DFT results

| formula | symmetry | theory | remark | top zone-centre optical mode [cm^-1] | experiment |
|---|---|---|---|---|---|
| Ag3BiSe4 | I-42m | PET-OMat-S (machine-learned potential) | without LO-TO splitting | 163 | - |
| NbWCo10 | P312 | SevenNet-0 (machine-learned potential) | without LO-TO splitting | 261 | - |
| Ba2HgSe2F2 | P-4m2 | WC | without LO-TO splitting | 268 | - |
| Be2Mg2CsAs3 | #47 | SevenNet-l3i5 (machine-learned potential) | without LO-TO splitting | 356 | - |
| MgPb3O | #221 | HSE06 | without LO-TO splitting | 107 | - |
| trigonal Se | #152 | rev-vdW-DF2 | doubtful: it relaxed to a cell whose proportions differ from the given one's by over 8%; without LO-TO splitting | 197 | highest zone-centre phonon 237 cm⁻¹ (trigonal, A1 mode, Raman scattering) |
| Co4MnVS8 | R3m | PET-OMat-S (machine-learned potential) | without LO-TO splitting | 476 | - |
| AlRh2W | #123 | LDA | without LO-TO splitting | 352 | - |
| Al2Ni4HfSc | #187 | HSE06 | without LO-TO splitting | 353 | - |
| SnNiRu2 | #123 | PBEsol | without LO-TO splitting | 273 | - |
| CeCs2I6 | #164 | SG4 | without LO-TO splitting | 165 | - |
| AuTa4 | #69 | EAM (force field) | doubtful: it relaxed to a cell whose proportions differ from the given one's by over 8%; without LO-TO splitting | 162 | - |